Simulation summary

amorphous ZrO2 network, reaction Zr-O + H2O → Zr-OH + H-O of one molecule with one Zr-O bond, bond selected as typical, Zr–O distance 2.02 Å, first shell of 7 O for the attacked Zr and 3 Zr for the leaving O, Zr–O–Zr angles involving the bond 107°, 145° by r²SCAN+rVV10 (remark: a learned potential made the glass; other bonds change too) -> ZPVE contribution to the reactant-complex energy (w.r.t. the infinitely separated molecule and glass) 0.07 eV
Hf3Si2 (No. 127), r2SCAN-relaxed structure by r²SCAN with spin–orbit coupling -> (ρ₀λ)_a, constant mean free path 17.7 ×10⁻¹⁶ Ω m², product of bulk resistivity and electron mean free path for current along c, with constant mean free path 11.7 ×10⁻¹⁶ Ω m², product of bulk resistivity and electron mean free path ρ_0λ (constant λ, conductivity averaged over directions) 15.2 ×10⁻¹⁶ Ω m²
In-Ga-O in the amorphous phase (In:Ga at. ratio 3:1), hydroxyl's O at interstitial H (charge +1) by r²SCAN with a full core hole (remark: such values missed their lab check; a learned potential made the glass; some sites aren't minima in HSE06; some sites include a lasting rearrangement of the glass) -> mean O K-edge absorption onset over 16 sites (cross-section threshold 0.25 Mb, 1 eV broadening, calibrated to the measured ZnO peak) 533.50 eV, minimum O K-edge absorption onset over 16 sites (cross-section threshold 0.25 Mb, 1 eV broadening, calibrated to the measured ZnO peak) 532.73 eV, O K-edge onset (σ = 0.25 Mb, 1 eV broadening, calibrated to expt. ZnO peak, max. of 16 sites) 534.24 eV, standard deviation (1σ) of the O K-edge absorption onset over 16 sites 0.35 eV, mean O K-edge onset energy of the 4 sites coordinated by 2 In and 1 Ga (at a cross section of 0.25 Mb, 1 eV broadening, aligned to the experimental ZnO peak) 533.70 eV, O K-edge onset for O bonded to 3 In (σ = 0.25 Mb, 1 eV broadening, calibrated to expt. ZnO peak, avg. of 9 sites) 533.33 eV
the reaction Al(CH3CH(CH2)CH3)2(iPr-amd)* → Al(CH3CH(CH2)CH3)(iPr-amd)* + CH3CH(CH2)CH3* on Al/Ni-terminated NiAl(110), iPr-amd: N,N'-diisopropylacetamidinate by harmonic transition-state theory on optB88-vdW//rev-vdW-DF2 (remark: the same calculation in rev-vdW-DF2 missed its lab check on barriers) -> base-10 logarithm of the forward reaction rate constant in s⁻¹ at 200 °C 1.0, base-10 logarithm of the forward reaction rate constant in s⁻¹ at 300 °C 2.8, base-10 logarithm of the forward reaction rate constant in s⁻¹ at 400 °C 4.2, log10 of the reverse rate constant in s⁻¹ at 300 °C, per site at unit coverages 1.3, log10 γ at 300 °C, γ = reaction probability per gas-surface collision -4.7
CNH2* → CNH* + H* step on the Si-terminated PtSi(011) slab (axes b < a < c) by optB88-vdW//rev-vdW-DF2 (remark: the same calculation in rev-vdW-DF2 missed its lab check; the surface itself rearranges) -> activation energy (E_a) relative to the adsorbed reactant state 0.99 eV
ruthenium aluminide (No. 221), O_i diffusion, exposed to H2O and H2 at 1 bar each, extrapolated from infinite dilution, ignoring compound formation by r²SCAN + harmonic transition-state theory (remark: not checked against measurements) -> log10 P (permeability in atoms/m/s, T = 100 °C) -20.8, log10 P (permeability in atoms/m/s, T = 400 °C) -2.3, log10 P (permeability in atoms/m/s, T = 800 °C) 6.4
a-InGaZnO4 surface, OH coverage 6.9 nm⁻², reaction O-H* + O-Zr(C5H5)(NMe2)2* → (O)2Zr(C5H5)(NMe2)* + HNMe2 (later ligand exchange; following O-H* + ZrCp(NMe2)3 → O-Zr(C5H5)(NMe2)2* + HNMe2; the grafted Zr is bonded to two O of the surface), 1.16 nm² slab cell by r²SCAN+rVV10 (remark: may be largely strain; one patch of a glass that a learned potential made) -> ΔZPE of reaction (to separated products) -0.05 eV
zinc-blende ZnSe (F-43m), vacancy of Se next to interstitial H, charge +1, C2v symmetry, local vibrational mode: the 3rd highest of 3, a bend or wag of H across its bonds to Zn and Zn by PBEsol at r²SCAN's lattice -> harmonic frequency calculated in the 64-atom host supercell with one k-point 586 cm-1
one added water molecule (whole or as two hydroxyls) in amorphous In-Ga oxide (In:Ga = 1:1), Fermi level at the conduction band minimum, against water vapour by HSE (remark: a learned potential made the glass; not checked against measurements, and a related check on crystals missed; without dispersion) -> standard deviation over sites beside voids of the formation energy (charge 0, as two hydroxyls) 0.22 eV, standard deviation over sites beside voids of the formation energy (charge 0, as a whole molecule) 0.29 eV
an O vacancy near the interface of monoclinic HfO2(001) on amorphous SiO2, 5.9 Å into the monoclinic HfO2 from interface 1, total charge +2, reaction: H in the O vacancy + H on a nearby anion → the vacancy + H2 by r²SCAN + harmonic transition-state theory (remark: one path at one site in one model; the reactants have a lower arrangement; only H's modes are counted, with one too many at the saddle; no tunnelling; not checked against measurements) -> k_f,H/k_f,D at 125 °C 1.6, k_f,H/k_f,D at 400 °C 1.3
zinc blende gallium(III) arsenide, Cu_Ga defect, minimum-energy configuration at every charge state by HSE (remark: a charge isn't stable at this strain) -> defect level (0/-1) above E_v with +2% biaxial strain in the (001) plane, in the energetically preferred orientation -0.023 eV
reaction SF5⁺(g) → SF4⁺(g) + F(g) by ωB97M-V//ωB97X-D3(BJ) (remark: not checked against measurements) -> 0 K dissociation energy 3.72 eV
2H-aluminum nitride, Zn_i defect, charge state q = 0 by r²SCAN -> Zn–Al distance (2nd to 3rd nearest Al atoms) 2.33 Å, bond-stretching force constant between zinc and each of its 2nd to 3rd closest aluminum atoms 8.1 eV/Å², d(Zn–Al) for the 4th–5th nearest Al atoms 2.45 Å, radial spring constant between zinc and the 4th to 5th closest aluminum atoms 4.8 eV/Å²
gas-phase ion-pair formation e⁻ + TiF4(OMe2) → TiF3(OMe2)⁺ + F⁻ + e⁻ by B2GP-PLYP-D3(BJ)//ωB97X-D3(BJ) (remark: not checked against measurements) -> E_th (thermochemical, 0 K) 8.97 eV
reaction NH3* + O* → NH2* + OH* on the Ir(211) surface by r²SCAN+rVV10//rev-vdW-DF2 (remark: not checked against measurements) -> reaction energy at infinite separation of the adsorbed species -0.39 eV
gas-phase dissociative electron attachment e⁻ + GaMe(OH2) → Ga(OH2) + CH3⁻ by r²SCAN-D4//ωB97X-D3(BJ) (remark: not checked against measurements) -> E_th (thermochemical, 0 K) 2.62 eV